Simulation summary

1. strontium germanate (SrGeO₃) (space group Pm3̄m): AFQMC on cohesion (with the RPA's size correction) AFQMC cohesive energy 5.27 eV per atom, fraction of the cohesive energy due to electron correlation 40 %
2. SbAs3 (space group R3): AFQMC on cohesion (with the RPA's size correction) AFQMC cohesive energy 2.79 eV per atom, fraction of the cohesive energy due to electron correlation 85 %
3. AlRbAsH (space group P3m1): AFQMC on cohesion (with the RPA's size correction) AFQMC cohesive energy 2.99 eV per atom, fraction of the cohesive energy due to electron correlation 38 %
4. delafossite silver aluminum oxide (space group R3̄m): AFQMC on cohesion (with the RPA's size correction) AFQMC cohesive energy 5.18 eV per atom, fraction of the cohesive energy due to electron correlation 39 %